Calculations on the reaction Ge-H* + Ru(tmm)(CO)3 → Ge-Ru(CO)3(tmm·H)* (Ru(tmm)(CO)3 = tricarbonyl(trimethylenemethane)ruthenium) on H/Si₀.₅Ge₀.₅(100)-(2×1) (two H per dimer, one on each atom) (cell footprint 1.22 nm², gas pressure set to 10 Pa) with transition-state theory on rev-vdW-DF2//r2SCAN+rVV10 (remark: this method missed its lab check on sticking probabilities; a higher saddle may lie on the way; an unconfirmed saddle; from a constrained structure, not a true saddle; one random arrangement of the alloy) yield an activation energy of the reaction from the adsorbed state, from the local Arrhenius slope at 250 °C of 1.34 eV, a log10 of the rate constant from the adsorbed state in s⁻¹ at 250 °C of 0.4, a log10 of the reverse rate constant in s⁻¹ at 250 °C of -3.8 and a log10 of the reaction probability per surface collision at 250 °C of -13.7.
Calculations on the reaction C11H19O2* + H2 → Hthd + H* at a full inhibitor layer of 2,2,6,6-tetramethyl-3,5-heptanedione (enol) (bound by Hthd → C11H19O2* + ½ H2; 1.3 per nm²) on bare Mo(110) (1.54 nm² cell, gas at 10 Pa) with transition-state theory on rev-vdW-DF2//r2SCAN+rVV10 (remark: r2SCAN+rVV10 missed its lab check on layers' densities and losses; a higher saddle may lie on the way) yield a log10 of the reverse rate constant in s⁻¹ at 250 °C of 9.9 and a log10 of the reaction probability per surface collision at 250 °C of -23.2.
With transition-state theory on rev-vdW-DF2//r2SCAN+rVV10, we obtain for MoO2Cl2 adsorbed on a full inhibitor layer of aniline (bound by aniline → C6H6N* + ½ H2; 3.3 per nm²), less one molecule per cell, on bare Ru(10-10) (0.92 nm² cell) (remark: not checked against measurements; its electronic state is in doubt; r2SCAN+rVV10's magnetism here may be an artefact; with estimated vibrations) an Arrhenius activation energy for molecular desorption (400 °C) of 1.98 eV, a base-10 logarithm of the rate constant for desorption of the intact molecule in s⁻¹ at 250 °C of -1.8, a base-10 logarithm of the rate constant for desorption of the intact molecule in s⁻¹ at 400 °C of 2.5 and a base-10 logarithm of the rate constant for desorption of the intact molecule in s⁻¹ at 550 °C of 5.2.
Calculations on ZrCl4 adsorbed on a full inhibitor layer of butanethiol (bound by BuSH + OH* → C4H9S* + H2O; 3.3 per nm²), less one molecule per cell, on amorphous HfO2 with 6.7 OH per nm² (1.19 nm² cell, gas at 10 Pa) with transition-state theory on optB88-vdW//r2SCAN+rVV10 (remark: not checked against measurements; one patch of a glass that a learned potential made; with estimated vibrations) yield a log₁₀ of the equilibrium fractional surface coverage of the undissociated molecule at 250 °C, reactions excluded of 0.0.
With transition-state theory on r2SCAN+rVV10, we obtain for bis(ethylcyclopentadienyl)ruthenium adsorbed on a full inhibitor layer of aniline (bound by aniline → C6H6N* + ½ H2; 2.7 per nm²) on clean tungsten (110) surface (cell footprint 1.48 nm², gas pressure set to 10 Pa) (remark: not checked against measurements; with estimated vibrations) a log₁₀ of the equilibrium fractional surface coverage of the undissociated molecule at 250 °C, reactions excluded of -5.3.
With r2SCAN+rVV10, we obtain for dicarbonyl(cyclopentadienyl)(ethyl)ruthenium adsorbed on a full inhibitor layer of bis(dimethylamino)dimethylsilane (bound by SiMe2(NMe2)2 → SiC4H12N* + C2H6N*; 1.1 per nm²) on clean (100)-oriented TiN surface (1.78 nm² supercell) (remark: its electronic state is in doubt) a shortest oxygen–titanium distance, from the molecule to the surface of 2.32 Å, a height of the precursor Ru atom above the topmost heavy atom of the undisturbed layer of 2.0 Å and a Bader charge of the adsorbate of -0.08 e.
Calculations on the reaction MoCl5 → MoCl4* + Cl* on bare Cu(100) (1.01 nm² cell, gas at 10 Pa) with transition-state theory on rev-vdW-DF2//r2SCAN+rVV10 (remark: this method missed its lab check on sticking probabilities; the saddle may be that of another motion) yield an activation energy of the reaction from the adsorbed state, from the local Arrhenius slope at 250 °C of 0.22 eV, a log10 of the rate constant from the adsorbed state in s⁻¹ at 250 °C of 10.7, a log10 of the reverse rate constant in s⁻¹ at 250 °C of 8.1 and a lg(rf / s⁻¹) per site, reverse reaction excluded, T = 250 °C of 4.1.
With transition-state theory on optB88-vdW//r2SCAN+rVV10, we obtain for bis(N,N'-diisopropylacetamidinato)manganese adsorbed on a full inhibitor layer of (dimethylamino)trimethylsilane (bound by SiMe3(NMe2) + H* → SiC3H9* + C2H7N; 2.8 per nm²), less one molecule per cell, on amorphous SiO₂ surface with an OH density of 4.1 nm⁻² (1.45 nm² supercell) (remark: not checked against measurements; crowded by its periodic images; one patch of a glass that a learned potential made; the slab has a lower form; with estimated vibrations) an Arrhenius activation energy for molecular desorption (250 °C) of 1.21 eV, a base-10 logarithm of the rate constant for desorption of the intact molecule in s⁻¹ at 150 °C of 5.6, a base-10 logarithm of the rate constant for desorption of the intact molecule in s⁻¹ at 250 °C of 8.3 and a base-10 logarithm of the rate constant for desorption of the intact molecule in s⁻¹ at 350 °C of 10.2.